UO₃ (P6/mmm, no. 191)
functional: WC
remark: doubtful
electron effective mass m*: 1.80 m0